r2SCAN+rVV10//rev-vdW-DF2 predicts that Zr(CH3CH(CH2)CH3)I3* -> ZrI3* + CH3CH(CH2)CH3* on D023-ZrAl3(110), Al terminated (remark: the same calculation in rev-vdW-DF2 missed its lab check; close to its periodic image, so may depend on the cell's size) has an activation barrier from the adsorbed reactant of 0.71 eV.
rev-vdW-DF2 predicts that the reaction Ir(EtCp)(cod)* → Ir(cyclo[CCH2CH2CHCHCH2CH2CH])(EtCp)* + H* on Ir(100) (cod: 1,5-cyclooctadiene) (remark: this method missed its lab check) has an activation barrier from the adsorbed reactant of 0.67 eV and an energy of the transition state relative to the gas-phase reactant of -1.13 eV.